Calculated properties

| Compound | Space group | Functional | Result |
|---|---|---|---|
| Hf1 Sb1 Te1 | Immm, orthorhombic | r²SCAN+rVV10 | shear modulus μ 56.2 GPa; E-modulus 138 GPa; Poisson's ratio σ 0.23; ρ 9.45 g cm⁻³; bulk modulus (K) 84.4 GPa; universal anisotropy 0.84 |
| S4 Ti1 Tl2 | Pbca, orthorhombic | r²SCAN+rVV10 | m$_e$* along a 2.4 m0; effective electron mass in the b direction 2.8 m0; electron effective mass along the c axis 5.5 m0 |
| F5 Rh1 | C2/c, monoclinic | r²SCAN+rVV10 | net spin moment 0.00 Bohr magnetons per atom |
| Cd2 Cs2 S1 Te2 | C2/m, monoclinic | r²SCAN+rVV10 | theoretical direct band gap with SOC 1.94 eV |
| La2 N4 Np1 | Pbam, orthorhombic | r2SCAN | number of electrons in occupied 5d states per La atom 1.4; VBM-referenced center of mass of the occupied La 5d partial DOS -2.37 eV; number of electrons in occupied 4f states per La atom 0.2; VBM-referenced center of mass of the occupied La 4f partial DOS -1.78 eV; number of electrons in occupied 6d states per Np atom 1.9; VBM-referenced center of mass of the occupied Np 6d partial DOS -2.82 eV |
| Br6 Rb1 Tl1 U1 | P-31c, trigonal | r²SCAN+U | magnitude of the U spin magnetic moment with spin-orbit coupling 1.85 μB; net spin magnetisation including spin-orbit coupling 1.90 μB per formula unit |
| B2 Mg1 Ni5 | Immm, orthorhombic | r2SCAN | minimum Ni–B interatomic distance 1.98 Å; minimum Mg–Ni interatomic distance 2.72 Å |
| C3H12F3N | Pnma | r²SCAN+rVV10 | number of electrons in occupied 2p states per C atom 3.2; VBM-referenced center of mass of the occupied C 2p partial DOS -2.45 eV; number of electrons in occupied 1s states per H atom 0.7; VBM-referenced center of mass of the occupied H 1s partial DOS -3.94 eV; number of electrons in occupied 2p states per N atom 3.8; VBM-referenced center of mass of the occupied N 2p partial DOS -5.58 eV |
| C$_{14}$H$_{12}$ClNO$_3$ | P-1, triclinic | r²SCAN+rVV10 | mean Bader basin volume V$_{Bader}$ of C 9.3 Å^3; mean Bader basin volume V$_{Bader}$ of H 5.8 Å^3; mean Bader basin volume V$_{Bader}$ of O 16.4 Å^3; mean Bader basin volume V$_{Bader}$ of N 13.8 Å^3; mean Bader basin volume V$_{Bader}$ of Cl 30.2 Å^3 |
| MgSc5N6 | C2/m | r2SCAN | elastic stiffness C46 -8.9 GPa |
| La2Co2In | Immm | r2SCAN | mean Bader basin volume V$_{Bader}$ of La 24.1 Å^3; mean Bader basin volume V$_{Bader}$ of Co 19.9 Å^3; mean Bader basin volume V$_{Bader}$ of In 27.7 Å^3 |
| Ba2 Ir7 O18 | P-1, triclinic | r2SCAN | Ba 5d partial density of states at the Fermi level per eV per Ba atom 0.049; Ir 5d partial density of states at the Fermi level per eV per Ir atom 0.71; O 2p partial density of states at the Fermi level per eV per O atom 0.23 |